Formula; Space group; Case; Theory; Result
Si3C2Sn; P3m1; -; HSE06; DOS within ~0.4 eV of E_F 0.074 states/eV per atom
tetragonal Sc6AlGaO; P4/nmm; -; OFR2; DOS within ~0.4 eV of E_F 0.990 states/eV per atom
Ta2NbC3; I4/mmm; -; SCAN; DOS within ~0.4 eV of E_F 0.290 states/eV per atom
orthorhombic triiron boride (Fe3B); Pnma; +2% biaxial strain in the (010) plane, other dimensions held; HSE06; "DOS within ~0.4 eV of E_F 0.282 states/eV per atom; spin polarization near the Fermi level -26.93 %; largest atomic spin magnetic moment 2.975 Bohr magnetons"
InAl2B5N8; P3m1; on the lattice of GaAl2B5N8; vdW-DF2; DOS within ~0.4 eV of E_F 0.256 states/eV per atom
monoclinic ZnAuAg3; Cm; Cm order with 56% unlike pairs; HSE06; DOS within ~0.4 eV of E_F 0.230 states/eV per atom
tetragonal MnFe5Ni2; P42/mmc; -; SOGGA; "DOS within ~0.4 eV of E_F 1.243 states/eV per atom; spin polarization near the Fermi level -33.42 %; largest atomic spin magnetic moment 2.675 Bohr magnetons"
La3IrCuNiAl3; P-62m; -; SOGGA; DOS within ~0.4 eV of E_F 0.676 states/eV per atom